Calculated properties

crystal	symmetry	method	result
LaPtSb	F-43m	r2SCAN+rVV10	nearest neighbours (La–Pt) 2.95 Å; nearest neighbours (Pt–Sb) 2.95 Å
Yb₂SiS₄	P2₁/m, no. 11	r2SCAN	nearest neighbours (Si–S) 2.11 Å; nearest neighbours (Yb–S) 2.79 Å